| crystal | system | functional | remark | principal component of A(¹⁴N) with the smallest absolute value [MHz] | intermediate-magnitude principal value of the ¹⁴N hyperfine tensor [MHz] | A(¹⁴N) principal value (largest in magnitude) [MHz] | core-polarization contribution to the ¹⁴N isotropic hyperfine coupling constant [MHz] |
|---|---|---|---|---|---|---|---|
| beta-Si3N4 | pair made of an O atom occupying a N lattice site and a Ge atom occupying a Si lattice site, charge 0, spin 1/2, on the N site with 3 Si at a mean 1.73 Å, about Cs symmetry, nucleus: N with 2 Si at 1.72 Å and 1 Ge at 1.86 Å, 1.86 Å from the atom with the most spin, mean of 2 alike | HSE06 hybrid DFT | this charge is never the stable one | 9.25 | 9.40 | 22.4 | -3.93 |